Formula & Symmetry & System & Functional & Remark & Defect formation energy [eV] \\
\hline
HgZn3S3Se & R3m & neutral Zn-on-Hg antisite defect (Zn_Hg), 32-atom cell, from the pure elements & r²SCAN & - & -1.59 \\
Zn6S3Se2Te & C222 & neutral S vacancy (V_S) (site 1 of 2), 24-atom cell, from the pure elements & r²SCAN & - & 3.96 \\
ScHf3Al8 & P3m1 & neutral Al vacancy (site 3 of 4), 36-atom cell, from the pure elements & HSE06 & doubtful: it includes the strain energy of another functional's geometry & 2.04 \\
Pt2NiCuAl2 & R3m & neutral H interstitial (H_i), 24-atom cell, from the pure elements & r²SCAN & - & 0.13 \\
Y3CuSiSe7 & P63 & neutral Li interstitial (Li_i), 24-atom cell, from the pure elements & PET-OMat-S+D3(BJ) (machine-learned potential) & - & -0.22 \\
HfZrSnN & P-6m2 & neutral Sn-on-Zr antisite defect (Sn_Zr), 32-atom cell, from the pure elements & SevenNet-0 (machine-learned potential) & - & 2.49 \\
La2InGe & Amm2 & neutral Ge vacancy (V_Ge), 28-atom cell, from the pure elements & r²SCAN & - & 2.87 \\
ordered Ga0.125Al0.875P & P3m1 & neutral P vacancy (V_P) (site 2 of 8), 48-atom cell, from the pure elements & SevenNet-l3i5 (machine-learned potential) & - & 3.69 \\
ordered GaSe0.5S0.5 & R-3m & neutral Ga-on-S antisite defect (Ga_S), 32-atom cell, from the pure elements & r²SCAN+D3(BJ) & - & 3.61 \\
Al2CO & P-4m2 & neutral C vacancy, 32-atom cell, from the pure elements & PBEsol & - & 2.40 \\
Fe3Ir & Fm-3m & neutral Fe vacancy (V_Fe) (next to 8 Fe), 32-atom cell, Ir-rich & SevenNet-l3i5 (machine-learned potential) & - & 1.97 \\
ZnSb2Te & R3m & neutral Zn-on-Te antisite defect (Zn_Te), 28-atom cell, from the pure elements & r²SCAN+D3(BJ) & - & 3.08 \\
Zr6MnSi2 & P31m & neutral Si vacancy (V_Si), 27-atom cell, from the pure elements & SCAN+rVV10 & doubtful: it includes the strain energy of another functional's geometry & 3.52 \\
PdSnSe3 & C2/m & neutral Pd vacancy (V_Pd), 30-atom cell, from the pure elements & PBEsol & doubtful: it includes the strain energy of another functional's geometry & 2.05 \\
Zr3IrN & Cmcm & neutral B interstitial (B_i), 30-atom cell, from the pure elements & PET-OMAD-S (machine-learned potential) & - & 0.13 \\
Ca2SbAt & R-3m & neutral At vacancy, 28-atom cell, from the pure elements & r²SCAN & - & 3.83 \\
Zr2GaN & R3m & neutral Zr vacancy (site 1 of 2), 28-atom cell, from the pure elements & HSE06 & doubtful: it includes the strain energy of another functional's geometry & 3.64 \\
Zn2SnSi2O8 & C2/m & neutral Zn-on-Si antisite defect (Zn_Si), 26-atom cell, from the pure elements & PBEsol & doubtful & 5.86 \\
Pb7STe6 & C2/m & neutral interstitial S (S_i), 42-atom cell, from the pure elements & HSE06 & doubtful: it includes the strain energy of another functional's geometry & 0.96 \\
Ta7Ir & Pm-3 & neutral O interstitial, 32-atom cell, Ir-rich & r²SCAN & - & -2.29 \\
Ba2SrV2O8 & R-3m & neutral Sr interstitial, 26-atom cell, from the pure elements & HSE06 & doubtful: it includes the strain energy of another functional's geometry & 4.63 \\
GaAlBP3 & P3m1 & neutral B-on-P antisite defect (B_P) (site 2 of 6), 48-atom cell, from the pure elements & PBEsol & - & 2.96 \\
Ag8P & I4/mmm & neutral Ag vacancy (V_Ag) (next to 11 Ag and 1 P), 27-atom cell, Ag-rich & MS1 & doubtful: it includes the strain energy of another functional's geometry & 0.78 \\
La8RuIrPt2 & P2/m & neutral Ir-on-Pt antisite defect (Ir_Pt), 24-atom cell, from the pure elements & PBEsol & - & 0.49 \\